compound & space group & functional & remark & result \\
\hline
C4H6N2Se2Ge & Pmmn & rVV10 & doubtful: it relaxed to a cell whose proportions differ from the given one's by over 8%; without LO-TO splitting & highest optical phonon frequency at Γ 3082 cm⁻¹ \\
Ba3HfSnO7 & I4mm & MS-PBEl & - & effective mass of electrons 0.54 mₑ \\